When a (001)-oriented surface of Au$_{8}$Hf$_{2}$Zn (space group Immm) (12.7 Å thick layer) is calculated with PET-OMat-S (machine-learned potential), the surface energy is 1.19 J/m². We ran r²SCAN on the neutral point defect V$_{\mathrm{Nb}}$ (site 6 of 6) in AsNb$_{4}$P$_{3}$ (space group Pmm2) (supercell size: 32 atoms) and found that its theoretical gap between filled and empty levels is 0.000 eV.